DFT results

| Crystal | Space group | Case | Theory | Remark | Result |
|---|---|---|---|---|---|
| Br$_{5}$InNb | Imma, No. 74 | - | r²SCAN | - | mean density of states in a window of roughly ±0.4 eV centred on E$_{F}$ 0.778 states/eV per atom |
| ZrSc5Ru8In2 | P2/m | - | N12 | - | mean density of states in a window of roughly ±0.4 eV centred on E$_{F}$ 0.832 states/eV per atom |
| TaNb5C3Te6 | Cm | on the lattice of TaNb5C3Se6 | r²SCAN | - | mean density of states in a window of roughly ±0.4 eV centred on E$_{F}$ 0.275 states/eV per atom |
| Ga$_{8}$HfMn$_{3}$ | P3m1, No. 156 | under 1.5 GPa | r²SCAN | - | mean density of states in a window of roughly ±0.4 eV centred on E$_{F}$ 0.389 states/eV per atom; spin polarisation near the Fermi level -9.35 %; highest spin moment of any atom 3.933 Bohr magnetons |
| Mg$_{3}$Ni$_{4}$Sr$_{2}$Zn$_{3}$ | P2/m, No. 10 | - | r²SCAN | - | mean density of states in a window of roughly ±0.4 eV centred on E$_{F}$ 0.499 states/eV per atom; E − E(Cmmm ordering) -21.65 meV per atom |
| Cu$_{2}$F$_{8}$NiSr | P2/m, No. 10 | - | SOGGA | not the ground state | mean density of states in a window of roughly ±0.4 eV centred on E$_{F}$ 0.514 states/eV per atom; spin polarisation near the Fermi level -81.92 %; highest spin moment of any atom 1.755 Bohr magnetons |
| orthorhombic Cu₂GaBSe₄ | Ama2 | - | r²SCAN | - | mean density of states in a window of roughly ±0.4 eV centred on E$_{F}$ 0.088 states/eV per atom |
| AsMo$_{2}$P | Pmm2, No. 25 | - | rSCAN | - | mean density of states in a window of roughly ±0.4 eV centred on E$_{F}$ 0.426 states/eV per atom |
| AgAuCu$_{3}$In | P$\bar{3}$m1, No. 164 | P$\bar{3}$m1 configuration, 0% heteroatomic pairs | r²SCAN | - | mean density of states in a window of roughly ±0.4 eV centred on E$_{F}$ 0.284 states/eV per atom; E − E(P3m1 ordering) 23.36 meV per atom |
| Al$_{2}$Ni$_{8}$P | Immm, No. 71 | +2.4% axial strain in the [100] direction | r²SCAN | - | mean density of states in a window of roughly ±0.4 eV centred on E$_{F}$ 0.717 states/eV per atom; energy difference ΔE with respect to the unstrained lattice 5.410 meV per atom; longitudinal stress in uniaxial tension (+) or compression (−) 6.580 GPa |
| Mn$_{8}$Ta$_{3}$TiW$_{4}$ | Pm$\bar{3}$m, No. 221 | - | BLYP | - | mean density of states in a window of roughly ±0.4 eV centred on E$_{F}$ 0.967 states/eV per atom |
| As$_{2}$BGa$_{2}$N | P3m1, No. 156 | - | r²SCAN+D4 | - | mean density of states in a window of roughly ±0.4 eV centred on E$_{F}$ 0.066 states/eV per atom |